tetragonal ordered BeTe$_{0.75}$Se$_{0.25}$ (space group #115) by AMSET without the carriers' screening of phonons (r²SCAN's bands fitted to HSE06's, with spin-orbit coupling) → n-type carrier mobility at 900 K computed with AMSET 45 cm²/Vs, n-type PF_max at 900 K calculated with AMSET 27.5 μW/(cm K²), thermoelectric power from AMSET for 10¹⁹ electrons/cm³ at 900 K -407 uV/K, peak n-type ZT at 900 K with an assumed lattice thermal conductivity 1.11, second-best-axis μ$_n$ at 900 K computed with AMSET 55 cm²/Vs, electron POP scattering rate at 900 K (undoped crystal) 77.5 per ps
tetragonal ordered Cd$_{0.2}$Zn$_{0.8}$Se (space group #119) by AMSET without the carriers' screening of phonons (r²SCAN's bands fitted to HSE06's, with spin-orbit coupling) → n-type carrier mobility at 900 K computed with AMSET 90 cm²/Vs, n-type PF_max at 900 K calculated with AMSET 5.1 μW/(cm K²), thermoelectric power from AMSET for 10¹⁹ electrons/cm³ at 900 K -198 uV/K, peak n-type ZT at 900 K with an assumed lattice thermal conductivity 0.35, second-best-axis μ$_n$ at 900 K computed with AMSET 92 cm²/Vs, electron POP scattering rate at 900 K (undoped crystal) 118.4 per ps
rhombohedral Hg1 S1 Se1 Zn1 (space group #160) by AMSET without the carriers' screening of phonons (r²SCAN's bands fitted to HSE06's, with spin-orbit coupling) → n-type carrier mobility at 900 K computed with AMSET 92 cm²/Vs, n-type PF_max at 900 K calculated with AMSET 4.1 μW/(cm K²), thermoelectric power from AMSET for 10¹⁹ electrons/cm³ at 900 K -177 uV/K, peak n-type ZT at 900 K with an assumed lattice thermal conductivity 0.29, second-best-axis μ$_n$ at 900 K computed with AMSET 92 cm²/Vs, electron POP scattering rate at 900 K (undoped crystal) 136.2 per ps
orthorhombic Br3 Ca1 In1 (space group #63) by AMSET without the carriers' screening of phonons (r²SCAN's bands fitted to HSE06's, with spin-orbit coupling) → n-type carrier mobility at 900 K computed with AMSET 1 cm²/Vs, n-type PF_max at 900 K calculated with AMSET 2.8 μW/(cm K²), thermoelectric power from AMSET for 10¹⁹ electrons/cm³ at 900 K -537 uV/K, peak n-type ZT at 900 K with an assumed lattice thermal conductivity 0.22, second-best-axis μ$_n$ at 900 K computed with AMSET 0.0 cm²/Vs, electron POP scattering rate at 900 K (undoped crystal) 1640.1 per ps
tetragonal Mg4 P3 Rb1 (space group #123) by AMSET without the carriers' screening of phonons (r²SCAN's bands fitted to HSE06's, with spin-orbit coupling) → n-type carrier mobility at 900 K computed with AMSET 11 cm²/Vs, n-type PF_max at 900 K calculated with AMSET 5.4 μW/(cm K²), thermoelectric power from AMSET for 10¹⁹ electrons/cm³ at 900 K -355 uV/K, peak n-type ZT at 900 K with an assumed lattice thermal conductivity 0.34, second-best-axis μ$_n$ at 900 K computed with AMSET 12 cm²/Vs, electron POP scattering rate at 900 K (undoped crystal) 383.9 per ps
chalcopyrite BeGeP$_2$ by AMSET without the carriers' screening of phonons (r²SCAN's bands fitted to HSE06's, with spin-orbit coupling) → n-type carrier mobility at 900 K computed with AMSET 94 cm²/Vs, n-type PF_max at 900 K calculated with AMSET 70.6 μW/(cm K²), thermoelectric power from AMSET for 10¹⁹ electrons/cm³ at 900 K -437 uV/K, peak n-type ZT at 900 K with an assumed lattice thermal conductivity 1.86, second-best-axis μ$_n$ at 900 K computed with AMSET 112 cm²/Vs, electron POP scattering rate at 900 K (undoped crystal) 35.4 per ps
monoclinic Cs2 Ge1 Se3 (space group #12) by AMSET without the carriers' screening of phonons (r²SCAN's bands fitted to HSE06's, with spin-orbit coupling) → n-type carrier mobility at 900 K computed with AMSET 0.0 cm²/Vs, n-type PF_max at 900 K calculated with AMSET 0.4 μW/(cm K²), thermoelectric power from AMSET for 10¹⁹ electrons/cm³ at 900 K -484 uV/K, peak n-type ZT at 900 K with an assumed lattice thermal conductivity 0.04, second-best-axis μ$_n$ at 900 K computed with AMSET 0.0 cm²/Vs, electron POP scattering rate at 900 K (undoped crystal) 1777.6 per ps
tetragonal La2 O4 Zn1 (space group #138), temperature: 900, bands: hse06, carriers: electrons, doping: 19 by AMSET without the carriers' screening of phonons (r²SCAN's bands fitted to HSE06's, with spin-orbit coupling) → n-type carrier mobility at 900 K computed with AMSET 3 cm²/Vs, second-best-axis μ$_n$ at 900 K computed with AMSET 4 cm²/Vs, ratio of POP to total scattering rate for electrons in the pristine crystal at T = 900 K 99 %, electron POP scattering rate at 900 K (undoped crystal) 657.8 per ps, AMSET-calculated mobility at 900 K for an electron concentration of 10¹⁹ cm⁻³ 3 cm²/Vs, electrical conductivity at an electron concentration of 10¹⁹ cm⁻³ and 900 K (AMSET) 5 S/cm